Simulation summary

| formula | space group | case | theory | remark | result |
|---|---|---|---|---|---|
| Bi2In5P3 | #119 | silicon on the indium site (site 3 of 3), 10% Si | r²SCAN | - | a-axis lattice constant 4.402 angstrom; unit-cell parameter c 30.60 angstrom; avg. dopant–NN distance (4 neighbors) 2.494 angstrom; ΔV_atom/V_atom -2.400 % |
| TiP-type HfP | - | sulfur on the phosphorus site (site 2 of 2), 1 in 16 | r²SCAN | - | substitution energy E_sub 0.01 eV |
| HfMoN2 | P3m1 | neutral N vacancy, 36-atom cell | r²SCAN | - | mean radial displacement of the defect's first coordination shell (positive outward) -0.011 angstrom; maximum host-atom displacement 0.137 angstrom |
| VOBr | Pmmn | sheet, 1 layer | PBE+D3(BJ) | - | calculated band gap 0.00 eV |
| rutile SnO2 | P42/mnm | neutral O interstitial, 24-atom cell, Sn-rich | SCAN | doubtful: it includes the strain energy of another functional's geometry | defect formation energy 5.19 eV |
| Na3Ag2Cl5 | R-3m | - | PET-MAD-S 1.6 (machine-learned potential) | - | K_0 35 GPa |
| β1-NiZn | #123 | (110) surface plane, 7.5 Å film | PBEsol | - | mean density of states in a window of roughly ±0.2 eV centred on E_F 0.497 states/eV per atom |
| CMoNTa | #187 | - | PBEsol | - | average volume per atom 12.1 Å3/atom |